Simulation summary

According to GFN1-xTB (tight binding), Ge3Si (space group R3m) (-3% biaxial strain in the (10-10) plane) has an energy relative to the unstrained cell of 19.02 meV/atom and a mean in-plane stress, positive in tension of -4.292 GPa. According to EAM (force field), Pt3NiAl4 (space group R3) (-0.5% biaxial strain in the (0001) plane) has an energy relative to the unstrained cell of 0.332 meV/atom and a mean in-plane stress, positive in tension of -0.629 GPa. According to DFT (PBE), Tl<sub>3</sub>NbSe<sub>4</sub> (space group I-43m, No. 217) (+2% biaxial strain in the (110) plane) has an energy relative to the unstrained cell of 1.658 meV/atom and a mean in-plane stress, positive in tension of 0.414 GPa. According to PET-MAD-S 1.6+D3(BJ) (machine-learned potential), spinel Mg<sub>2</sub>GeO<sub>4</sub> (+1% biaxial strain in the (110) plane) has an energy relative to the unstrained cell of 2.219 meV/atom and a mean in-plane stress, positive in tension of 3.561 GPa.